Simulation summary

At the r²SCAN level, a Ga atom (bonded to 5 O at 1.87 to 2.02 Å) in amorphous In-Ga-Zn oxide (In:Ga:Zn = 1:4:1) (defect-free, quenched sample 1) (remark: such values missed their lab check; a learned potential made the glass) shows a quadrupole coupling C_Q of ⁷¹Ga of 14.4 MHz and a field-gradient asymmetry η of 0.46.